DFT results

1. Mg₂BaSb₂ (#15): PBEsol formation enthalpy -0.69 eV atom⁻¹
2. chalcopyrite InCuTe₂, uniaxial strain ∥ [100]: -1%: HSE06 computed band-gap energy 1.01 eV; vs measured: unstrained InCuTe2 (chalcopyrite, I-42d): band gap = 0.96 eV (300 K)